orthorhombic GaPdMg (100) surface (Pnma), 5.8 Å film / GGA-PBEsol / calculated energy gap: 0.00 eV
orthorhombic Ni₃FeMn₄Ge₄ (Imm2) / GGA-PBEsol / volume per atom: 11.9 Å³ per atom
monoclinic Pb₄Cd₄KCs₇ (Cm), close pair / r²SCAN / calculated largest eigenvalue gap in the neighborhood of the Fermi level: 0.423 eV / calculated electronic gap between occupied and empty levels: 0.423 eV
LaPdAs (P63/mmc) / MGGAC / density of states within about 0.2 eV of the Fermi energy: 0.434 states/eV per atom